Simulation summary

crystal, system, theory, remark, ¹⁷O quadrupolar coupling constant C_Q [MHz]
a-InGaZnO4 cooled at a rate of 270 × 10¹² K/s, "O atom (bonded to 2 In and 2 Ga; 3.58 Å from the defect) at interstitial H (charge +1; as a hydroxyl; nearest metals Zn at 2.3 Å, In at 2.6 Å, Ga at 2.6 Å, Zn at 2.7 Å and In at 3.0 Å)", HSE06 on r2SCAN geometries, such values missed their lab check; a learned potential made the glass, 4.67